Calculated properties

compound, symmetry, system, functional, remark, phonon thermal conductivity at 300 K and a defect density of 1 × 10¹⁷ cm⁻³ [W/m·K], phononic thermal conductivity at 300 K with 1 × 10¹⁸ defects per cubic centimeter [W/m·K], phonon thermal conductivity at 300 K and a defect density of 1 × 10¹⁹ cm⁻³ [W/m·K], lattice heat conductivity for 1 × 10²⁰ defects per cubic centimetre at 300 K [W/m·K], phonon thermal conductivity at 300 K and a defect density of 1 × 10²¹ cm⁻³ [W/m·K]
4H-silicon carbide, P63mc, "substitutional Mn on the Si site (Mn_Si), 4H polytype, quasi-cubic (k) Si site, charge -2, 5 unpaired electrons, no free-carrier scattering, averaged over directions", HSE06 (partly with r²SCAN force constants) + T-matrix and Boltzmann transport, the same calculation in r2SCAN missed its lab check on dopants that give free carriers; the defect's scattering is probably a little low; leaves out scattering by the defect's spin or reorientation, 469, 453, 374, 220, 99.4